DFT results

HSE06 predicts that rhombohedral LiLa2FeO6 [R-3] (-1.5% uniaxial strain along [0001]) (remark: not the ground state) has a mean ε_trans of 0.444 %. PBEsol predicts that tetragonal DyPtSb [I-4m2] (-1% uniaxial strain along [001]) has a mean ε_trans of 0.294 %. r2SCAN gives tetragonal Ba5Hf4O13 [I4/mmm] (+2% uniaxial strain along [001]) a mean ε_trans of -0.383 %. r2SCAN gives rhombohedral In6AlSb7 [R3m] (+0.75% uniaxial strain along [1-100]) a mean ε_trans of -0.193 %. r2SCAN predicts that V4ZnC2As [P-6m2] (-0.75% uniaxial strain along [11-20]) has a mean ε_trans of 0.186 %. r2SCAN gives tetragonal LaAgSbF [P4/nmm] (-2% uniaxial strain along [001]) a mean ε_trans of 0.691 %. r2SCAN gives white tin (tin) (+2.4% uniaxial strain along [001]) a mean ε_trans of -0.566 %. r2SCAN gives tetragonal LaGa6Al [P4/mmm] (+3% uniaxial strain along [110]) a mean ε_trans of -1.309 %. r2SCAN predicts that Pd7In [I4/mmm] (-1.5% uniaxial strain along [001]) has a mean ε_trans of 0.666 %. r2SCAN predicts that tetragonal indium monotelluride (+0.8% uniaxial strain along [001]) has a mean ε_trans of -0.253 %. PBEsol predicts that tetragonal FePt2Ga [I4/mmm] (-1% uniaxial strain along [001]) has a mean ε_trans of 0.359 %. HSE06 predicts that tetragonal scheelite bismuth orthovanadate (-2% uniaxial strain along [001]) has a mean ε_trans of 0.613 %. r2SCAN gives trigonal Ni7PtSn8 [P-3m1] (-2.25% uniaxial strain along [1-100]) a mean ε_trans of 0.772 %. PBEsol gives hexagonal Fe3Sn [P63/mmc] (-0.5% uniaxial strain along [1-100]) a mean ε_trans of 0.149 %. r2SCAN predicts that Mg3Ni2PdGa3 [P-6] (+2% uniaxial strain along [11-20]) has a mean ε_trans of -0.659 %. r2SCAN gives Nb2AlC MAX phase (+2.4% uniaxial strain along [11-20]) a mean ε_trans of -0.623 %. PBEsol gives trigonal ScInAl2N4 [P3m1] (-1% uniaxial strain along [0001]) a mean ε_trans of 0.297 %. r2SCAN gives tetragonal Hf4ZrRh [P4/mmm] (-0.5% uniaxial strain along [001]) a mean ε_trans of 0.177 %. PBEsol gives zircon gadolinium vanadate (+1.5% uniaxial strain along [110]) a mean ε_trans of -0.639 %. r2SCAN predicts that tetragonal Hf2Ge [I4/mcm] (+1.5% uniaxial strain along [110]) has a mean ε_trans of -0.352 %. HSE06 gives rhombohedral GaIn3AlN5 [R3m] (-1.5% uniaxial strain along [11-20]) a mean ε_trans of 0.417 %. PBEsol gives tetragonal Co8Pt [I4/mmm] (+1% uniaxial strain along [110]) a mean ε_trans of -0.362 %. r2SCAN+D3(BJ) predicts that 1T-zirconium ditelluride [P-3m1] (-0.8% uniaxial strain along [1-100]) has a mean ε_trans of 0.165 %. r2SCAN gives rhombohedral Zr3O [R-3c] (+2.25% uniaxial strain along [11-20]) a mean ε_trans of -0.704 %.